DFT results

Task: estimate the r2SCAN+rVV10 result for the reaction Ge-Ge + H2 → Ge-H + H-Ge of one molecule with one Ge-Ge bond in GeSe glass (at one 2.65 Å bond picked for a low transition state, with the attacked Ge bonded to 2 Se and 2 Ge, and the leaving Ge to 2 Se and 2 Ge at angles of 92°, 114° and 116° to the bond, in the product) (remark: a learned potential made the glass).
Answer: interatomic distance between the attacked and leaving germanium atoms 3.95 angstrom, distance from the molecule-derived attacking H to the attacked Ge site 1.53 angstrom, distance between the attacking H of the molecule and the transferred H 1.70 angstrom and distance between the leaving Ge and the transferred H 1.55 angstrom